Computed values

At the r²SCAN level, O diffusion along the Σ9 (114)[1-10] symmetric tilt grain boundary in bcc Nb (remark: this method missed its lab check) shows a relative stability of substitutional O (energy above the lowest-energy O state there) of 0.50 eV and an energy of O in the interstitial position above its ground-state configuration there of 0.00 eV.
According to r²SCAN, interfacial diffusion of O at the Rh(111)/TaN(0001) coincidence interface with N-terminated WC-type TaN (16:13 coincidence cell, rotation angle 13.9°, TaN strained by 1.5% and 1.5%) (remark: this method missed its lab check; an idealized interface) has a relative stability of substitutional O (energy above the lowest-energy O state there) of 0.00 eV and an energy of O in the interstitial position above its ground-state configuration there of 0.92 eV.
According to GGA-PBEsol, O diffusion along the Σ19 (116)[1-10] symmetric tilt grain boundary in bcc Mo (remark: the same calculation in r2SCAN missed its lab check) has a relative stability of substitutional O (energy above the lowest-energy O state there) of 0.93 eV and an energy of O in the interstitial position above its ground-state configuration there of 0.00 eV.
According to RPBE, O diffusion along the coincidence interface of Mo(110) with N-terminated TiN(111) (matched at 14:13 surface cells, rotated by 0.8°, TiN strained by 0.2% and -2.7%) (remark: the same calculation in r2SCAN missed its lab check; an idealized interface) has a relative stability of substitutional O (energy above the lowest-energy O state there) of 0.18 eV and an energy of O in the interstitial position above its ground-state configuration there of 0.00 eV.